compound, system, functional, shortest centre–ligand Sb–H bond distance [Å], largest Sb–H separation between centre and ligand [Å], R_Sb–N [Å], angle H-Sb-H [deg], minimum H-Sb-N angle [deg], largest H–Sb–N bond angle [deg]
gaseous SbH2(NiPr2), name: (diisopropylamido)dihydridoantimony, ωB97X-D3(BJ), 1.707, 1.720, 2.011, 91, 94, 98